Task: estimate the DFT (r2SCAN) result for Ba2TaNbO6 (Fm-3m).
Answer: daylight through a 10 nm film 91 % and mean interband ε2 from 800 to 2500 nm 3.5

Q: What does DFT (r2SCAN) give for Cs2Na(CO3)2 (R-3m)?
A: The daylight through a 10 nm film is 98 %, the width of hyperbolic range is 0.00 eV and the mean interband ε2 from 800 to 2500 nm is 0.75.